First-principles data

When the Ti_Ga defect in indium gallium zinc oxide (InGaZnO4) (P2/m, #10) (Ga and Zn ordered in rows, charge +1, atom: Zn with 5 O at 1.95 to 2.46 Å, 3.3 Å from the defect) is calculated with PBEsol ΔSCF on r2SCAN geometries (remark: such values missed their lab check, which had only other elements), the Zn 2p binding energy shift with respect to the pristine bulk is 0.42 eV.
We ran rev-vdW-DF2 on the band of the umbrella of CH3 bonded to N (4 modes per cell) at the reacting site after the step O-H* + SiMe2(NMe2)2 → O-SiMe(NMe2)2* + CH4 on hydroxylated α-cristobalite SiO2(101) (single silanols, 4.9 OH/nm²) (1.6 nm² cell) (remark: such values missed their lab check in r2SCAN+rVV10; the product may have lower forms) and found that its harmonic freq. (intensity-weighted avg.) is 1413 cm-1.
We ran r2SCAN+rVV10 on N2O on 1 ML H-capped Si(111) (one H atop each top Si) (coverage 0.87 per nm², intact) (remark: not checked against measurements; at best metastable, as a reacted form is lower in r2SCAN+rVV10) and found that its E_ads (negative for stable adsorption) is -0.14 eV.
We ran r2SCAN+rVV10 on rescaled r2SCAN geometries on the P_i defect in Ru (P63/mmc, #194) (under 1 bar of P2, if no compound forms) (remark: not checked against measurements; the small cell strains the interstitial, raising its energy) and found that its log₁₀ solubility of P (P/host atomic ratio) at 100 °C is -37.5, its log₁₀ solubility of P (P/host atomic ratio) at 400 °C is -23.1 and its log₁₀ solubility of P (P/host atomic ratio) at 800 °C is -16.4.
When the reaction (Cp)* → CHCHCHCHCH* on Ni-terminated δ-Ni2Si(100) (axes b < a < c) is calculated with harmonic transition-state theory on RPBE//rev-vdW-DF2, the lg(k_fwd/s⁻¹) at 200 °C is 0.4, the lg(k_fwd/s⁻¹) at 300 °C is 2.4, the lg(k_fwd/s⁻¹) at 400 °C is 3.9 and the decadic logarithm of the backward rate coefficient in s⁻¹ at 300 °C is 11.2.
When a substrate-free HfO2 film 8 cation layers thick, cut parallel to the (112) plane of the tetragonal P42/nmc crystal (indexed on a 3.6 × 3.6 × 5.2 Å cell, with 2 H2O taken up on each face per 36 Å² cell) is calculated with one-shot HSE06 on r2SCAN+rVV10 orbitals and geometries (remark: this method missed its lab check; it may have no barrier to the lower form; sensitive to the arrangement of H; only metastable; the k-mesh can miss a band edge), the average bulk-referenced IP of the two surfaces is 7.21 eV.
When tetrakis(dimethylamido)molybdenum adsorbed on a full inhibitor layer of (dimethylamino)trimethylsilane (bound by SiMe3(NMe2) → SiC5H14N* + ½ H2; 2.0 per nm²), less one molecule per cell, on bare Mo(110) (1.54 nm² cell) is calculated with optB88-vdW//r2SCAN+rVV10 (remark: not checked against measurements), the molecular E_ads, negative for exothermic adsorption is -2.81 eV.
We ran r2SCAN+rVV10 on a Cl atom (in Cl3Si; bonded to Si; Cl-Si 2.04 Å) of reacted SiCl4 (split into Cl3Si (on F) and Cl (on Al)) on AlN(0001) with 3/4 ML of F (1 ML = one per top-layer Al atom) (coverage 1.00 per nm²) (remark: the slab has an unscreened polarization field; other products may be lower) and found that its height above the topmost non-hydrogen atom of the adsorbate-free surface is 1.0 angstrom.
We ran LDA on rescaled PBEsol geometries on the step edge parallel to [001] between (110) terraces of Cu (Fm-3m, #225) (unreconstructed, one layer high) (remark: not checked against measurements; not resolved from the numerical error) and found that its prefactor A of the repulsive energy per unit length A/w² between steps a distance w apart is 27 meV Å.
When a substrate-free ZrO2 film 6 cation layers thick, cut parallel to the (110) plane of the tetragonal P42/nmc crystal (indexed on a 3.6 × 3.6 × 5.2 Å cell, with 1 × (O added as a peroxide) on each face per 26 Å² cell) is calculated with r2SCAN+rVV10 (remark: not checked against measurements; it may have no barrier to the lower form; only metastable), the surface stress fxx (x along the 5.08 Å cell edge, tensile > 0) is 3.82 N/m, the surface stress in the in-plane direction orthogonal to the 5.08 Å edge of the surface cell (positive values tensile) is 5.91 N/m and the absolute off-diagonal component of the surface stress tensor, with one axis along the 5.08 Å cell edge is 0.02 N/m.